MgTiF6 in R-3 by G₀W₀@r2SCAN, before the exciton -> calculated G₀W₀ quasiparticle gap (excitonic effects neglected) 9.40 eV
triclinic Rb3 Se5 in #1 by G₀W₀@r2SCAN, before the exciton -> calculated G₀W₀ quasiparticle gap (excitonic effects neglected) 1.67 eV
trigonal As2 Mg2 Sr1 in #164 by G₀W₀@r2SCAN, before the exciton -> calculated G₀W₀ quasiparticle gap (excitonic effects neglected) 2.43 eV
cristobalite-type BAsO$_4$ by G₀W₀@r2SCAN, before the exciton -> calculated G₀W₀ quasiparticle gap (excitonic effects neglected) 8.26 eV